Simulation summary

formula; space group; case; method; N(E) within ~0.4 eV of E_F [states/eV per atom]
Ti2MoCu; Fm-3m; neutral vacant copper site, 32-atom supercell; r2SCAN+D3(BJ); 0.749